Computed values

Sn2GeTe2Se4, sheet | PBE+D3(BJ) (remark: doubtful: it includes the strain energy of another functional's geometry) | ΔE_mix vs. isostructural 2D Sn2GeSe6 and 2D Sn2GeTe6: 8.055 meV per atom